{"compound": "InGaZnO4 (amorphous, low density, 5.53 g/cm³)", "system": "Zn atom (bonded to 3 O; to 4 O without the defect; 1.69 Å from the defect) at an O vacancy holding one H (charge -1; as H on metal; the missing O was bonded to 2 In and 1 Zn; nearest metals Zn at 1.7 Å, In at 1.7 Å, In at 2.3 Å, Zn at 3.2 Å and In at 3.3 Å)", "method": "HSE06 on r²SCAN geometries", "remark": "such values missed their lab check; a learned potential made the glass; metals trap two of the electrons, and in HSE06 such forms are almost never as stable as charge +1; the sign means little, as η is near 1", "electric quadrupole interaction constant C_Q(⁶⁷Zn) [MHz]": 10.7}